{"formula": "GdTiO3", "sg": "Pnma", "case": "(100) surface, 8.4 Å film", "xc": "DFT (r2SCAN)", "highest spin moment of any atom [Bohr magnetons]": 6.834}